With HSE06, we obtain for K3NbSe2Te2 (110) (Fmm2) (thickness t = 16.2 Å) an average nearest-neighbor distance ⟨d_NN⟩ of 2.794 angstrom, an extent of the slab's atomic coordinates along the surface normal of 15.24 angstrom and a minimum interatomic distance of 2.352 angstrom.
With r2SCAN, we obtain for the (11-20) surface of MoPd3 (R-3m) (5.5 Å film) an average nearest-neighbor distance ⟨d_NN⟩ of 2.594 angstrom, an extent of the slab's atomic coordinates along the surface normal of 4.044 angstrom and a minimum interatomic distance of 2.426 angstrom.
Calculations on antiferroelectric sodium cyanide (001) (thickness t = 19.4 Å) with HSE06 yield an average nearest-neighbor distance ⟨d_NN⟩ of 1.595 angstrom, an extent of the slab's atomic coordinates along the surface normal of 18.04 angstrom and a minimum interatomic distance of 1.164 angstrom.
Calculations on Sr6AlSb2 (10-10) (P-62m) (thickness t = 7.5 Å) with PBEsol yield an average nearest-neighbor distance ⟨d_NN⟩ of 3.253 angstrom, an extent of the slab's atomic coordinates along the surface normal of 6.169 angstrom and a minimum interatomic distance of 3.212 angstrom.